{"compound": "Hf2MnCo3", "space_group": "R-3m", "method": "BEEF-vdW", "calculated E_gap [eV]": 0.00}
{"compound": "ZnMoN2", "space_group": "P63mc", "system": "(11-20) surface, 4.3 Å film", "method": "DFT-PBEsol", "ionization energy [eV]": 4.70}
{"compound": "GaB3P4", "space_group": "Amm2", "method": "DFT-PBEsol", "DOS near E_F (about ±0.4 eV) [states/eV per atom]": 0.035, "G_VRH [GPa]": 81.69, "VRH-averaged elastic modulus E [GPa]": 201.2, "ω_max(Γ) of the simulation cell [1/cm]": 785.9, "alloy formation enthalpy from the P42/mnm parent compounds GaP and BP [meV per atom]": 182.8, "Poisson's ratio from the Hill-averaged bulk and shear moduli": 0.231}
{"compound": "Fr3Ag3Sb2", "space_group": "R-3m", "method": "DD-r2SCANH", "calculated E_gap [eV]": 2.21}
{"compound": "V3S4", "space_group": "C2/m", "method": "MS-PBEl", "remark": "doubtful: it includes the strain energy of another functional's geometry", "formation energy from the elements [eV per atom]": -1.02}
{"compound": "ordered ReS0.5SeTe0.5", "space_group": "P-1", "system": "sheet, 1 layer", "method": "GW (G₀W₀@r2SCAN)", "calculated E_g^dir [eV]": 2.303}
{"compound": "Sc3PtAu2In3", "space_group": "P31m", "system": "Zn-on-In substitution, 1 in 9", "method": "DFT-HSE06", "DOS near E_F (about ±0.4 eV) [states/eV per atom]": 0.381}
{"compound": "Co3NiGe8", "space_group": "C2", "system": "neutral Co vacancy (site 3 of 3), 36-atom cell", "method": "PBEsol+DMFT", "largest long-lived d-shell local moment in the paramagnetic state [Bohr magnetons]": 0.090, "maximum instantaneous local moment of a d shell [Bohr magnetons]": 1.357}
{"compound": "Co2Ni3Cu2", "space_group": "Cm", "method": "DFT-r2SCAN", "mean atomic volume [A^3/atom]": 10.8}
{"compound": "Sr4SbTe3", "space_group": "Pm-3m", "system": "neutral Sr vacancy (next to 6 Te), 32-atom cell", "method": "DFT-r2SCAN", "DOS near E_F (about ±0.4 eV) [states/eV per atom]": 0.878}
{"compound": "ordered In0.5Ga0.5As0.5Sb0.5", "space_group": "P4mm", "method": "DFT-HSE06", "DOS near E_F (about ±0.4 eV) [states/eV per atom]": 0.308}
{"compound": "β-Al2TiO5", "system": "Se-on-Al substitution, 1 in 12", "method": "DFT-r2SCAN", "a-axis lattice constant [Å]": 3.641, "b-axis lattice constant [Å]": 9.402, "lattice parameter c [Å]": 9.694, "⟨d⟩ from the doped site to its 6 NNs [Å]": 2.053, "per-atom volume change ΔV/V_0 [%]": 2.196}